At the HSE06+D3(BJ) level, a Se vacancy with added N near the interface of amorphous HfO2 on monolayer WSe2 (d = 1.6 Å from interface 1 into ML WSe2) (remark: one site in one model; shallow levels aren't counted) shows an equilibrium charge state at EF = E_VBM of monolayer WSe2 of 0.00 e and a charge state with the lowest formation energy for EF at the CBM of ML WSe2 of -1 e.